Computed values

r2SCAN+rVV10 with HSE06 band edges predicts that RbSmO$_{2}$(0001) covered by SrF$_{2}$(111) (remark: 4f levels left out) has a VBM of SrF$_{2}$ relative to RbSmO$_{2}$ of -6.91 eV and a CBM of SrF$_{2}$ relative to RbSmO$_{2}$ of -2.72 eV.
r2SCAN+rVV10 with HSE06 band edges gives R-3c Cr2O3(01-12) on R-3c Al2O3(01-12), fit 2 a VBM of Cr$_{2}$O$_{3}$ relative to Al$_{2}$O$_{3}$ of 1.16 eV and a CBM of Cr$_{2}$O$_{3}$ relative to Al$_{2}$O$_{3}$ of -2.50 eV.
r2SCAN+rVV10 with HSE06 band edges gives TiO$_{2}$(100) [P4$_{2}$/mnm] covered by ZnSe(100) a VBM of ZnSe relative to TiO$_{2}$ of 2.77 eV and a CBM of ZnSe relative to TiO$_{2}$ of 1.73 eV.
r2SCAN+rVV10 with HSE06 band edges predicts that CaO(100) covered by KMgF$_{3}$(100) has a VBM of KMgF$_{3}$ relative to CaO of -3.94 eV and a CBM of KMgF$_{3}$ relative to CaO of 0.545 eV.
r2SCAN+rVV10 with HSE06 band edges gives Fm-3m LiCl(100) on Pna21 CdP2(100) a VBM of LiCl relative to CdP$_{2}$ of -3.40 eV and a CBM of LiCl relative to CdP$_{2}$ of 2.38 eV.
r2SCAN+rVV10 with HSE06 band edges predicts that CaO(100) covered by CaSO$_{4}$(010) has a VBM of CaSO$_{4}$ relative to CaO of -2.78 eV and a CBM of CaSO$_{4}$ relative to CaO of 0.125 eV.
r2SCAN+rVV10 with HSE06 band edges gives TbVO$_{4}$(100) covered by CaSO$_{4}$(100) (remark: 4f levels left out) a VBM of CaSO$_{4}$ relative to TbVO$_{4}$ of -0.291 eV and a CBM of CaSO$_{4}$ relative to TbVO$_{4}$ of 3.47 eV.
r2SCAN+rVV10 with HSE06 band edges predicts that Ca$_{4}$P$_{2}$O(001) covered by SrO(100) has a VBM of SrO relative to Ca$_{4}$P$_{2}$O of -2.19 eV and a CBM of SrO relative to Ca$_{4}$P$_{2}$O of 0.554 eV.
r2SCAN+rVV10 with HSE06 band edges predicts that rhombohedral BaTiO$_{3}$(11$\bar{2}$0) covered by RbF(100), coincidence cell 2 has a VBM of RbF relative to BaTiO$_{3}$ of -2.03 eV and a CBM of RbF relative to BaTiO$_{3}$ of 2.04 eV.
r2SCAN+rVV10 with HSE06 band edges predicts that I-42d AgAlSe2(101) on P42/mnm TiO2(110) has a VBM of AgAlSe$_{2}$ relative to TiO$_{2}$ of 2.71 eV and a CBM of AgAlSe$_{2}$ relative to TiO$_{2}$ of 1.65 eV.
r2SCAN+rVV10 with HSE06 band edges gives MgTe(10$\bar{1}$0) covered by MgCl$_{2}$(0001) a VBM of MgCl$_{2}$ relative to MgTe of -2.87 eV and a CBM of MgCl$_{2}$ relative to MgTe of 1.02 eV.
r2SCAN+rVV10 with HSE06 band edges gives Nd$_{2}$O$_{2}$Se(01$\bar{1}$1) covered by NaCl(100) (remark: 4f levels left out) a VBM of NaCl relative to Nd$_{2}$O$_{2}$Se of -2.86 eV and a CBM of NaCl relative to Nd$_{2}$O$_{2}$Se of 0.844 eV.
r2SCAN+rVV10 with HSE06 band edges gives PbBr$_{2}$(101) covered by ZnCl$_{2}$(110) a VBM of ZnCl$_{2}$ relative to PbBr$_{2}$ of -1.07 eV and a CBM of ZnCl$_{2}$ relative to PbBr$_{2}$ of 0.980 eV.
r2SCAN+rVV10 with HSE06 band edges gives CdTe(110) covered by AgInTe$_{2}$(110) a VBM of AgInTe$_{2}$ relative to CdTe of 0.271 eV and a CBM of AgInTe$_{2}$ relative to CdTe of -0.224 eV.
r2SCAN+rVV10 with HSE06 band edges predicts that 4H SiC(0001)A covered by BP(111)B has a VBM of BP relative to SiC of 1.15 eV and a CBM of BP relative to SiC of -0.0389 eV.
r2SCAN+rVV10 with HSE06 band edges gives rhombohedral LaAlO$_{3}$(11$\bar{2}$0) covered by YAlO$_{3}$(001) a VBM of YAlO$_{3}$ relative to LaAlO$_{3}$ of -0.0668 eV and a CBM of YAlO$_{3}$ relative to LaAlO$_{3}$ of 2.05 eV.
r2SCAN+rVV10 with HSE06 band edges predicts that P63mc BeO(0001)A on R-3 CaSnO3(0001) has a VBM of BeO relative to CaSnO$_{3}$ of 1.71 eV and a CBM of BeO relative to CaSnO$_{3}$ of 6.51 eV.
r2SCAN+rVV10 with HSE06 band edges predicts that hexagonal MoS$_{2}$(0001) covered by CaS(100) has a VBM of CaS relative to MoS$_{2}$ of 0.196 eV and a CBM of CaS relative to MoS$_{2}$ of 2.15 eV.
r2SCAN+rVV10 with HSE06 band edges predicts that CoCr$_{2}$O$_{4}$(100) covered by monoclinic Ga$_{2}$O$_{3}$(100) has a VBM of Ga$_{2}$O$_{3}$ relative to CoCr$_{2}$O$_{4}$ of -0.196 eV and a CBM of Ga$_{2}$O$_{3}$ relative to CoCr$_{2}$O$_{4}$ of 0.118 eV.
r2SCAN+rVV10 with HSE06 band edges gives BaS$_{3}$(101) covered by CdBr$_{2}$(0001) [4H polytype] a VBM of CdBr$_{2}$ relative to BaS$_{3}$ of -2.95 eV and a CBM of CdBr$_{2}$ relative to BaS$_{3}$ of -1.51 eV.
r2SCAN+rVV10 with HSE06 band edges gives cubic CdSe(110) covered by AgInSe$_{2}$(110) a VBM of AgInSe$_{2}$ relative to CdSe of 0.352 eV and a CBM of AgInSe$_{2}$ relative to CdSe of -0.155 eV.
r2SCAN+rVV10 with HSE06 band edges predicts that Cu$_{2}$ZnGeSe$_{4}$(001) covered by LiF(100) has a VBM of LiF relative to Cu$_{2}$ZnGeSe$_{4}$ of -4.81 eV and a CBM of LiF relative to Cu$_{2}$ZnGeSe$_{4}$ of 6.25 eV.
r2SCAN+rVV10 with HSE06 band edges predicts that InP(111)B covered by BaAgSb(0001) has a VBM of BaAgSb relative to InP of 1.09 eV and a CBM of BaAgSb relative to InP of 0.0648 eV.
r2SCAN+rVV10 with HSE06 band edges gives SrTiO$_{3}$(100) covered by BiOI(001) a VBM of BiOI relative to SrTiO$_{3}$ of -0.435 eV and a CBM of BiOI relative to SrTiO$_{3}$ of -1.76 eV.